Compound  Space group  Functional  Remark  ΔH_mix relative to V2WSi6 (C222) and V2WGe6 (C222) [meV/atom]
V2WSi5Ge  C2  vdW-DF3-opt1  doubtful: it includes the strain energy of another functional's geometry  17.77
Ge3 Si3 V2 W1  C2, No. 5  vdW-DF3-opt1  doubtful: it includes the strain energy of another functional's geometry  31.08